Calculations on Si nitride Si-N scission by H₃PO₄ (SiF₃-NHSiH₃ cluster, aqueous phase) (plus 6 explicit H2O, etchant conc. 1 M, proceeding associatively) with ωB97M-V/SMD//B3LYP-D4 (remark: this method missed its lab check; ωB97M-V's Si-N barriers are far below those from measured etch rates) yield a gas-phase electronic energy component of the Gibbs free energy of activation at 25 °C of -7.5 kJ mol⁻¹, a continuum solvation correction ΔΔG_solv to the free-energy barrier at 25 °C of 62.4 kJ mol⁻¹, a ZPE part of the Gibbs barrier (25 °C) of -9.2 kJ mol⁻¹, a thermal enthalpy term in the activation free energy at 25 °C of -0.3 kJ mol⁻¹ and an activation entropy term −TΔS‡ at 25 °C of -1.5 kJ mol⁻¹. With CCSD(T)//ωB97X-D3(BJ), we obtain for the gas-phase ion-pair formation e⁻ + Mo(NtBu)F → Mo(NtBu)⁺ + F⁻ + e⁻ (remark: not checked against measurements; some of this molecule's thresholds have a large triples correction) a thermochemical threshold at 0 K of 8.86 eV. With r²SCAN+rVV10//rev-vdW-DF2, we obtain for N₂O* → N₂* + O* on EtCp-precovered Rh(111) (1.9 EtCp/nm²) (surface cell area 1.57 nm²) (remark: the same calculation in rev-vdW-DF2 missed its lab check on clean surfaces' barriers; no saddle was found on the path; the slab's lower magnetic state isn't used; the clean surface's cell may differ in width) a change in peak energy of the proposed reaction pathway from the clean surface, both referenced to the gas phase of -0.51 eV. With optB86b-vdW on r²SCAN geometries, we obtain for Ru migration by the vacancy mechanism in Ru2Al3 in I4/mmm (self-diffusion, rich limits set by the pure elements or spontaneous vacancies, ignoring other compounds) (remark: the same calculation in r2SCAN missed its lab check; diffusion in real samples may be far faster) an activation energy for diffusion including vacancy formation in the ruthenium-rich limit of 5.35 eV and an activation energy for diffusion including vacancy formation in the aluminum-rich limit of 3.67 eV. Calculations on rutile GeO2 (P42/mnm) with Sb on 4.17% of the Ge sites (1.5×10²¹ cm⁻³) (periodic array of neutral dopants, at the undoped r2SCAN lattice, no spin-orbit coupling) with HSE06 on r²SCAN geometries (remark: not checked against measurements) yield a penetration of the Fermi level into the conduction band of the impurity-free host with as many electrons in a uniform positive background of 1.353 eV. With LAK on r²SCAN geometries, we obtain for a Zn atom (bonded to 4 O; 2.86 Å from the defect) at an O vacancy (charge +2; the missing O was bonded to 1 Ga and 3 Zn; nearest metals Zn at 2.1 Å, Ga at 2.3 Å, Zn at 2.5 Å, Zn at 2.7 Å and Zn at 2.9 Å) in amorphous Ga-Zn oxide (Ga:Zn = 1:2) (remark: such values missed their lab check; a learned potential made the glass; includes a lasting rearrangement of the glass) a ⁶⁷Zn quadrupole coupling C_Q (eQV_zz/h) of -20.2 MHz. With r2SCAN, we obtain for the Kᵢ-C(O) complex in α-quartz silica (total magnetization (μB): 0 for q = +3, 1 for q = +2) (remark: it has rearranged away from the named sites; the same atoms are lower as another defect; a lower electronic state was found; the pair isn't bound at some charges; an unsure charge correction; one vibration describes it poorly; such barriers missed their lab check, and real ones can be far lower) a classical barrier for hole capture at charge state +2 (configuration-coordinate diagram) of 0.71 eV and a nonradiative hole capture barrier in the Marcus approximation, charge state +2 before capture of 0.49 eV. Calculations on the Hf(La)-Al(La) complex in hexagonal lanthana in P3̄m1 (q = +1) with r2SCAN yield an O Bader charge (one atom, 0.9 Å from the defect center) of -1.49 e, an O Bader charge (one atom, 2.2 Å from the defect center) of -1.51 e, a ⟨q_Bader⟩ over 2 O atoms at 2.6 Å from the defect centre of -1.38 e, a ⟨q_Bader⟩ over 2 O atoms at 2.9 Å from the defect centre of -1.52 e, a ⟨q_Bader⟩ over 2 O atoms at 3.0 Å from the defect centre of -1.42 e and a ⟨q_Bader⟩ over 2 La atoms at 3.1 Å from the defect centre of 2.09 e.